Q: What does r²SCAN give for LiAu7 (I4/mmm)?
A: The shear modulus is 28 GPa and the Young's modulus is 78 GPa.

Q: What does r²SCAN give for RuCuAl2 (P4/mmm)?
A: The shear modulus is 95 GPa and the Young's modulus is 242 GPa.

Task: estimate the r²SCAN result for FeMn3Nb4 (Im-3m, cubic).
Answer: shear modulus 93 GPa and Young's modulus 245 GPa

Q: What does r²SCAN give for Rh2LuB2 (I4/mmm, tetragonal)?
A: The shear modulus is 106 GPa and the Young's modulus is 257 GPa.

Task: estimate the r²SCAN result for Ti2Li2As2O (I4/mmm, tetragonal).
Answer: shear modulus 46 GPa and Young's modulus 114 GPa

Task: estimate the r2SCAN+rVV10 result for MgSnO4H2 (C2/m, monoclinic).
Answer: shear modulus 42 GPa and Young's modulus 110 GPa

Task: estimate the r²SCAN result for MgThSbN (P4/nmm, tetragonal).
Answer: shear modulus 42 GPa and Young's modulus 106 GPa

Task: estimate the r²SCAN result for ScSbO4 (I41md, tetragonal).
Answer: shear modulus 95 GPa and Young's modulus 245 GPa

Task: estimate the r²SCAN result for AgCo2O4 (Fd-3m).
Answer: shear modulus 25 GPa and Young's modulus 71 GPa

Q: What does r²SCAN give for Na2Ti4Nb4VN11 (R-3m)?
A: The shear modulus is 142 GPa and the Young's modulus is 351 GPa.

Q: What does r²SCAN give for AgY4Na3Se4S4 (Cm, monoclinic)?
A: The shear modulus is 27 GPa and the Young's modulus is 68 GPa.

Task: estimate the r²SCAN result for ZrBeI6 (Cm, monoclinic).
Answer: shear modulus 6 GPa and Young's modulus 15 GPa

Q: What does r²SCAN give for Zr5Ca3O13 (P-1, triclinic)?
A: The shear modulus is 59 GPa and the Young's modulus is 155 GPa.

Q: What does r²SCAN give for ZnRu2MgSi2 (P-4m2, tetragonal)?
A: The shear modulus is 110 GPa and the Young's modulus is 273 GPa.

Task: estimate the r²SCAN result for PdZn3O4 (P42/mmc, tetragonal).
Answer: shear modulus 36 GPa and Young's modulus 101 GPa

Task: estimate the r2SCAN+rVV10 result for Ba10Ge2O11 (R-3m, rhombohedral).
Answer: shear modulus 37 GPa and Young's modulus 96 GPa

Q: What does r2SCAN+rVV10 give for Ga12CrMg3As16 (I-43m, cubic)?
A: The shear modulus is 26 GPa and the Young's modulus is 69 GPa.

Task: estimate the r2SCAN+rVV10 result for PbBa2Ge2O7 (P-1, triclinic).
Answer: shear modulus 23 GPa and Young's modulus 62 GPa

Q: What does r2SCAN+rVV10 give for TlNbO3 (P4mm)?
A: The shear modulus is 30 GPa and the Young's modulus is 78 GPa.

Q: What does r²SCAN give for silicon diselenide (Pna21, orthorhombic)?
A: The shear modulus is 19 GPa and the Young's modulus is 44 GPa.

Task: estimate the r²SCAN result for La4N2S3 (Pnnm, orthorhombic).
Answer: shear modulus 31 GPa and Young's modulus 78 GPa

Q: What does r2SCAN+rVV10 give for AlGa3In2As6 (P1, triclinic)?
A: The shear modulus is 39 GPa and the Young's modulus is 99 GPa.

Q: What does r²SCAN give for Cu4MgY (F-43m, cubic)?
A: The shear modulus is 50 GPa and the Young's modulus is 128 GPa.

Task: estimate the r2SCAN+rVV10 result for Cd3Pd2 (P2/m, monoclinic).
Answer: shear modulus 29 GPa and Young's modulus 80 GPa

Q: What does r²SCAN give for Ti4HfInZn12O7N11 (Pc, monoclinic)?
A: The shear modulus is 51 GPa and the Young's modulus is 137 GPa.

Q: What does r²SCAN give for SnGaF7 (Imma, orthorhombic)?
A: The shear modulus is 23 GPa and the Young's modulus is 56 GPa.

Q: What does r²SCAN give for VAlSiO6 (I-42d, tetragonal)?
A: The shear modulus is 13 GPa and the Young's modulus is 37 GPa.

Task: estimate the r²SCAN result for potassium stannate (Pnma, orthorhombic).
Answer: shear modulus 25 GPa and Young's modulus 64 GPa

Task: estimate the r²SCAN result for AlZn4Be14Au16Ir10 (I4/m, tetragonal).
Answer: shear modulus 58 GPa and Young's modulus 156 GPa

Q: What does r²SCAN give for Ni15Sc6Si7 (R3m, rhombohedral)?
A: The shear modulus is 88 GPa and the Young's modulus is 224 GPa.

Task: estimate the r²SCAN result for Al3Ni2La (Cmcm, orthorhombic).
Answer: shear modulus 62 GPa and Young's modulus 155 GPa

Q: What does r²SCAN give for Al9Ba2 (R-3c, rhombohedral)?
A: The shear modulus is 44 GPa and the Young's modulus is 102 GPa.